First-principles data

Y2Pd6PS7 (R3), far pair / PBEsol (remark: doubtful) / binding energy E_b of the defect pair (negative for attraction): -0.010 eV
CaH2ZnSiO5 (Cc) / GW (G₀W₀@HSE06) / calculated widest DOS gap near the Fermi level E_F: 6.862 eV / calculated gap between the highest occupied and lowest unoccupied levels: 6.862 eV
Sr2RhAuC (#123) / PBEsol / DOS near E_F (about ±0.4 eV): 0.386 states/eV per atom / modulus of rigidity (Hill average): 34.24 GPa / E_VRH: 88.37 GPa / elastic modulus C11: 116.8 GPa / elastic modulus C12: 24.39 GPa / elastic modulus C13: 23.45 GPa
CoCuIn2 (#123), Zn_{Cu}, 1 out of 8 / r²SCAN / DOS near E_F (about ±0.4 eV): 0.346 states/eV per atom / net magnetic moment of the simulation cell (spin only): 0.000 Bohr magnetons / maximum local spin moment: 1.210 Bohr magnetons
CuAu5Sn4 (#79) / HSE06 (remark: doubtful: it includes the strain energy of another functional's geometry) / formation energy from the elements: -0.1 eV per atom
Mo4Pd5Pt3 (#5) / EAM (force field) / bulk modulus K: 170 GPa
Sc5Ir4Pd(110) surface (#123), d_slab = 8.9 Å / r²SCAN (remark: doubtful) / DOS near E_F (about ±0.2 eV): 0.586 states/eV per atom
BiSb5Te9 (#156), V_{Te}^{0} (site 9 of 9), supercell of 45 atoms / rVV10 / calculated widest DOS gap near the Fermi level E_F: 0.258 eV / calculated gap between the highest occupied and lowest unoccupied levels: 0.258 eV
ZrNbRu2 (#225) / HSE06 / DOS near E_F (about ±0.2 eV): 0.512 states/eV per atom / avg. Fermi velocity v_F: 4.914 10⁵ m/s
PtPdAgB(11-20) surface (#160), d_slab = 6.1 Å / BLYP (remark: doubtful) / DOS near E_F (about ±0.2 eV): 0.266 states/eV per atom
Zn2GaMg (#2) / PBEsol / DOS near E_F (about ±0.4 eV): 0.326 states/eV per atom
delafossite ScCuO2 (R-3m), B substituting for Cu, 1 in 13 / r2SCAN+D3(BJ)-ATM (remark: doubtful) / substitutional energy: 3.1 eV